crystal, space group, system, functional, remark, result
sapphire (Al2O3), -, "Ca_Al center, lowest formation energy configuration for each q", HSE06, the supercell may bias an open shell's anisotropy; not checked against measurements, "thermodynamic transition level ε(+1/0) relative to the valence band maximum at a hydrostatic volumetric strain of -1.5% 0.626 eV; thermodynamic transition level ε(+1/0) relative to the valence band maximum at a hydrostatic volumetric strain of +1.5% 0.665 eV; CTL (+1/0) referenced to the valence band edge, -2% in-plane biaxial strain on (001) 0.633 eV; CTL (+1/0) referenced to the valence band edge, +2% in-plane biaxial strain on (001) 0.457 eV; (+1/0) charge transition level above the VBM at -1% strain under uniaxial stress along [100], most favorable defect orientation 0.655 eV; (+1/0) charge transition level above the VBM at +1% strain under uniaxial stress along [100], most favorable defect orientation 0.597 eV"
CuAu-I ordered GaInAs2, -, "V_In center, ordered alloy, lowest-energy configuration for each charge state", HSE06, not checked against measurements, "thermodynamic transition level ε(0/-1) relative to the valence band maximum at a hydrostatic volumetric strain of -1.5% 0.041 eV; thermodynamic transition level ε(0/-1) relative to the valence band maximum at a hydrostatic volumetric strain of +1.5% 0.151 eV; Fermi level above E_V at which the stable charge state changes between 0 and -1, for the lowest-energy defect orientation at -1% strain under uniaxial stress along [100], indexed on the tetragonal cell 0.004 eV; Fermi level above E_V at which the stable charge state changes between 0 and -1, for the lowest-energy defect orientation at +1% strain under uniaxial stress along [100], indexed on the tetragonal cell 0.118 eV"
hexagonal GaN, -, "O_i center, lowest formation energy configuration for each q", HSE06, the same atoms are lower as another defect; not checked against measurements, "thermodynamic transition level ε(+1/0) relative to the valence band maximum at a hydrostatic volumetric strain of -1.5% 1.120 eV; thermodynamic transition level ε(+1/0) relative to the valence band maximum at a hydrostatic volumetric strain of +1.5% 1.187 eV; CTL (+1/0) referenced to the valence band edge, -2% in-plane biaxial strain on (001) 0.761 eV; CTL (+1/0) referenced to the valence band edge, +2% in-plane biaxial strain on (001) 1.139 eV; (+1/0) charge transition level above the VBM at -1% strain under uniaxial stress along [100], most favorable defect orientation 1.071 eV; (+1/0) charge transition level above the VBM at +1% strain under uniaxial stress along [100], most favorable defect orientation 1.167 eV"
ZrHfO4, Pc, "V_O–V_O center, ordered alloy, lowest-energy configuration for each charge state", HSE06, the pair may not be bound; its two charges lie on unlike sites or axes; not checked against measurements, "thermodynamic transition level ε(+4/+2) relative to the valence band maximum at a hydrostatic volumetric strain of -1.5% 3.686 eV; thermodynamic transition level ε(+4/+2) relative to the valence band maximum at a hydrostatic volumetric strain of +1.5% 3.722 eV; CTL (+4/+2) referenced to the valence band edge, -2% in-plane biaxial strain on (001) 3.676 eV; CTL (+4/+2) referenced to the valence band edge, +2% in-plane biaxial strain on (001) 3.701 eV; (+4/+2) charge transition level above the VBM at -1% strain under uniaxial stress along [100] 3.714 eV; (+4/+2) charge transition level above the VBM at +1% strain under uniaxial stress along [100] 3.694 eV"
4H-SiC, -, "B_Si–O_i center, lowest formation energy configuration for each q", HSE06, not checked against measurements, "thermodynamic transition level ε(0/-1) relative to the valence band maximum at a hydrostatic volumetric strain of -1.5% 0.935 eV; thermodynamic transition level ε(0/-1) relative to the valence band maximum at a hydrostatic volumetric strain of +1.5% 1.044 eV; CTL (0/-1) referenced to the valence band edge, -2% in-plane biaxial strain on (001) 0.950 eV; CTL (0/-1) referenced to the valence band edge, +2% in-plane biaxial strain on (001) 0.848 eV; (0/-1) charge transition level above the VBM at -1% strain under uniaxial stress along [100], most favorable defect orientation 0.935 eV; (0/-1) charge transition level above the VBM at +1% strain under uniaxial stress along [100], most favorable defect orientation 0.953 eV"
sinoite (Si2N2O), -, "Ni_Si center, lowest formation energy configuration for each q", HSE06, the spin is unsure; the supercell may bias an open shell's anisotropy; not checked against measurements, "thermodynamic transition level ε(0/-1) relative to the valence band maximum at a hydrostatic volumetric strain of -1.5% 1.119 eV; thermodynamic transition level ε(0/-1) relative to the valence band maximum at a hydrostatic volumetric strain of +1.5% 1.065 eV; CTL (0/-1) referenced to the valence band edge, -2% in-plane biaxial strain on (001) 1.196 eV; CTL (0/-1) referenced to the valence band edge, +2% in-plane biaxial strain on (001) 1.044 eV; (0/-1) charge transition level above the VBM at -1% strain under uniaxial stress along [100] 1.111 eV; (0/-1) charge transition level above the VBM at +1% strain under uniaxial stress along [100] 1.066 eV"
cubic Y2O3, Ia-3, "Si on Y's site next to a vacancy of O, in its lowest form at each charge", HSE06, the supercell may bias an open shell's anisotropy; its two charges lie on unlike sites or axes; not checked against measurements, "thermodynamic transition level ε(+2/+1) relative to the valence band maximum at a hydrostatic volumetric strain of -1.5% 4.048 eV; thermodynamic transition level ε(+2/+1) relative to the valence band maximum at a hydrostatic volumetric strain of +1.5% 3.961 eV; E_v-referenced +2/+1 charge-state transition energy at -2% biaxial strain in the (001) plane, most favourable orientation 4.026 eV; E_v-referenced +2/+1 charge-state transition energy at +2% biaxial strain in the (001) plane, most favourable orientation 3.848 eV; (+2/+1) charge transition level above the VBM at -1% strain under uniaxial stress along [110], most favorable defect orientation 4.012 eV; (+2/+1) charge transition level above the VBM at +1% strain under uniaxial stress along [110], most favorable defect orientation 3.983 eV"
2H-AlN, -, "Os_Al center, lowest formation energy configuration for each q", HSE06, not checked against measurements, "thermodynamic transition level ε(0/-1) relative to the valence band maximum at a hydrostatic volumetric strain of -1.5% 3.873 eV; thermodynamic transition level ε(0/-1) relative to the valence band maximum at a hydrostatic volumetric strain of +1.5% 3.808 eV; CTL (0/-1) referenced to the valence band edge, -2% in-plane biaxial strain on (001) 4.113 eV; CTL (0/-1) referenced to the valence band edge, +2% in-plane biaxial strain on (001) 3.525 eV; (0/-1) charge transition level above the VBM at -1% strain under uniaxial stress along [100], most favorable defect orientation 3.933 eV; (0/-1) charge transition level above the VBM at +1% strain under uniaxial stress along [100], most favorable defect orientation 3.804 eV"
β-Ga2O3, C2/m, "Ge_Ga–O_i center, lowest formation energy configuration for each q", HSE06, its two charges lie on unlike sites or axes; not checked against measurements, "thermodynamic transition level ε(+1/-1) relative to the valence band maximum at a hydrostatic volumetric strain of -1.5% 2.709 eV; thermodynamic transition level ε(+1/-1) relative to the valence band maximum at a hydrostatic volumetric strain of +1.5% 2.647 eV; CTL (+1/-1) referenced to the valence band edge, +2% in-plane biaxial strain on (001) 2.527 eV; (+1/-1) charge transition level above the VBM at -1% strain under uniaxial stress along [100] 2.693 eV; (+1/-1) charge transition level above the VBM at +1% strain under uniaxial stress along [100] 2.664 eV"
diamond cubic Si, Fd-3m, "Al on Si's site next to B on Si's site, in its lowest form at each charge", HSE06, -, "thermodynamic transition level ε(0/-1) relative to the valence band maximum at a hydrostatic volumetric strain of -1.5% 0.079 eV; thermodynamic transition level ε(0/-1) relative to the valence band maximum at a hydrostatic volumetric strain of +1.5% 0.105 eV; E_v-referenced 0/-1 charge-state transition energy at -2% biaxial strain in the (001) plane, most favourable orientation 0.036 eV; (0/-1) charge transition level above the VBM at -1% strain under uniaxial stress along [110], most favorable defect orientation 0.046 eV; (0/-1) charge transition level above the VBM at +1% strain under uniaxial stress along [110], most favorable defect orientation 0.074 eV"
tetragonal GeO2, -, "Ni_Ge center, lowest formation energy configuration for each q", HSE06, the supercell may bias an open shell's anisotropy; not checked against measurements, "thermodynamic transition level ε(-1/-2) relative to the valence band maximum at a hydrostatic volumetric strain of -1.5% 2.349 eV; thermodynamic transition level ε(-1/-2) relative to the valence band maximum at a hydrostatic volumetric strain of +1.5% 2.150 eV; CTL (-1/-2) referenced to the valence band edge, -2% in-plane biaxial strain on (001) 2.341 eV; CTL (-1/-2) referenced to the valence band edge, +2% in-plane biaxial strain on (001) 2.181 eV; (-1/-2) charge transition level above the VBM at -1% strain under uniaxial stress along [100] 2.266 eV; (-1/-2) charge transition level above the VBM at +1% strain under uniaxial stress along [100] 2.243 eV"
hafnon (HfSiO4), -, "P_Si–H_i center, lowest formation energy configuration for each q", HSE06, the pair may not be bound; not checked against measurements, "thermodynamic transition level ε(+2/0) relative to the valence band maximum at a hydrostatic volumetric strain of -1.5% 4.244 eV; thermodynamic transition level ε(+2/0) relative to the valence band maximum at a hydrostatic volumetric strain of +1.5% 4.272 eV; CTL (+2/0) referenced to the valence band edge, -2% in-plane biaxial strain on (001) 4.185 eV; CTL (+2/0) referenced to the valence band edge, +2% in-plane biaxial strain on (001) 4.319 eV; (+2/0) charge transition level above the VBM at -1% strain under uniaxial stress along [100], most favorable defect orientation 4.252 eV; (+2/0) charge transition level above the VBM at +1% strain under uniaxial stress along [100], most favorable defect orientation 4.287 eV"
cubic diamond (C), -, "N_C–O_C center, lowest formation energy configuration for each q", HSE06, -, "thermodynamic transition level ε(0/-1) relative to the valence band maximum at a hydrostatic volumetric strain of -1.5% 4.364 eV; thermodynamic transition level ε(0/-1) relative to the valence band maximum at a hydrostatic volumetric strain of +1.5% 4.304 eV; E_v-referenced 0/-1 charge-state transition energy at -2% biaxial strain in the (001) plane, most favourable orientation 4.170 eV; E_v-referenced 0/-1 charge-state transition energy at +2% biaxial strain in the (001) plane, most favourable orientation 3.964 eV; (0/-1) charge transition level above the VBM at -1% strain under uniaxial stress along [110], most favorable defect orientation 4.270 eV; (0/-1) charge transition level above the VBM at +1% strain under uniaxial stress along [110], most favorable defect orientation 4.273 eV"
monoclinic HfO2, P2_1/c, "C_O–N_O center, lowest formation energy configuration for each q", HSE06, the supercell may bias an open shell's anisotropy; its two charges lie on unlike sites or axes; not checked against measurements, "thermodynamic transition level ε(+2/+1) relative to the valence band maximum at a hydrostatic volumetric strain of -1.5% 3.198 eV; thermodynamic transition level ε(+2/+1) relative to the valence band maximum at a hydrostatic volumetric strain of +1.5% 3.248 eV; CTL (+2/+1) referenced to the valence band edge, -2% in-plane biaxial strain on (001) 3.050 eV; CTL (+2/+1) referenced to the valence band edge, +2% in-plane biaxial strain on (001) 3.415 eV; (+2/+1) charge transition level above the VBM at -1% strain under uniaxial stress along [100] 3.219 eV; (+2/+1) charge transition level above the VBM at +1% strain under uniaxial stress along [100] 3.210 eV"
β-Si3N4, P63/m, "B on Si's site next to C on Si's site, in its lowest form at each charge", HSE06, the supercell may bias an open shell's anisotropy; its two charges lie on unlike sites or axes; not checked against measurements, "thermodynamic transition level ε(+1/0) relative to the valence band maximum at a hydrostatic volumetric strain of -1.5% 0.560 eV; thermodynamic transition level ε(+1/0) relative to the valence band maximum at a hydrostatic volumetric strain of +1.5% 0.620 eV; CTL (+1/0) referenced to the valence band edge, -2% in-plane biaxial strain on (001) 0.451 eV; CTL (+1/0) referenced to the valence band edge, +2% in-plane biaxial strain on (001) 0.743 eV; (+1/0) charge transition level above the VBM at -1% strain under uniaxial stress along [100], most favorable defect orientation 0.534 eV; (+1/0) charge transition level above the VBM at +1% strain under uniaxial stress along [100], most favorable defect orientation 0.600 eV"
zinc-blende GaP, F-43m, "vacancy of Ga, in its lowest form at each charge", HSE06, not checked against measurements, "thermodynamic transition level ε(-1/-2) relative to the valence band maximum at a hydrostatic volumetric strain of -1.5% 0.817 eV; thermodynamic transition level ε(-1/-2) relative to the valence band maximum at a hydrostatic volumetric strain of +1.5% 0.854 eV; E_v-referenced -1/-2 charge-state transition energy at +2% biaxial strain in the (001) plane, most favourable orientation 0.770 eV; (-1/-2) charge transition level above the VBM at -1% strain under uniaxial stress along [110], most favorable defect orientation 0.752 eV; (-1/-2) charge transition level above the VBM at +1% strain under uniaxial stress along [110], most favorable defect orientation 0.828 eV"